hexagonal CdTlSb (space group P6₃/mmc, no. 194) by HSE06, intrinsic part, bands filled at 300 K => spin Hall conductivity (HSE06) 113 ħ/e S/cm, σSH (HSE06, spin ∥ spin current) 43 ħ/e S/cm
Rb4BaSb2 (space group R-3m) by HSE => calculated minimum direct energy gap 1.21 eV
Nd2Ti3O9 (space group C2/m) by r²SCAN => calculated density 5.55 g/cm3, decomposition energy (negative if stable) 12 meV/atom
monoclinic HgV₂O₆ (mercury(II) metavanadate) (space group C2/m, no. 12) by r²SCAN => E_f -2.05 eV atom⁻¹
rhombohedral Ba₃Ge₂O₄Te₃ (space group R3m, no. 160) by r²SCAN => calculated minimum direct energy gap 1.86 eV [experiment: band gap = 2.08 eV (trigonal)]
tetragonal CsNa₂BP₂ (space group I4/mmm, no. 139) by DD-RSH-CAM with spin-orbit coupling => calculated minimum direct energy gap less the fundamental gap with the dielectric-dependent range-separated hybrid DD-RSH-CAM 0.07 eV
orthorhombic silicon(IV) sulfide by r²SCAN+rVV10 => calculated density 2.10 g/cm3, decomposition energy (negative if stable) 7 meV/atom, atomisation energy per atom 4.40 eV atom⁻¹ [experiment: density = 2020 kg/m³ (298 K), cohesive energy = 4.21 eV per atom (heats of formation)]
hexagonal Zr₄Cu₃ (space group P6/mmm, no. 191) by GGA-PBE => net spin moment 0.00 Bohr magnetons per atom
Al3PS3 (space group Pmm2) by HSE => calculated E_gap 2.58 eV
tetragonal Cu₃Al (space group I4/mmm, no. 139) by r²SCAN => calculated density 7.50 g/cm3, decomposition energy (negative if stable) 2 meV/atom, atomisation energy per atom 4.02 eV atom⁻¹, density of states at the Fermi energy 0.31 per eV per atom
Bf-titanium monoboride by r²SCAN => intrinsic resistivity at 300 K 14.9 μΩ cm [experiment: TiB (Pnma): resistivity = 40 μΩ cm (293 K)]
orthorhombic Mg₆SbPN₂ (space group Imm2, no. 44) by r²SCAN => high-frequency dielectric constant 8.87, lowest zone-centre optical mode frequency -34 cm⁻¹, maximum zone-center phonon frequency with LO-TO splitting 585 cm⁻¹
monoclinic LiMgZn₃P₃ (space group Cm, no. 8) by r²SCAN+rVV10 => calculated band gap volume deformation potential 2.04 eV, band gap pressure coefficient -28.3 meV per GPa, calculated volume deformation potential of the minimum direct band gap 1.63 eV
hexagonal HfTaB₄ (space group P6/mmm, no. 191) by r²SCAN+rVV10 => width of the hyperbolic energy window 0.00 eV, chroma in the L*a*b* color space 11, color coordinate L* 80, CIE a* -1, colour coordinate b* 11, minimum ħω_p over polarizations 7.12 eV
ScZrP (space group Pnma) by r²SCAN => net spin moment 0.00 Bohr magnetons per atom
trigonal YGeI (space group P3̄m1, no. 164) by r²SCAN+rVV10, for the best-conducting or the mean polarisation => ħω_p of the lowest plasmon (most conductive polarisation or polarisation average) 15.75 eV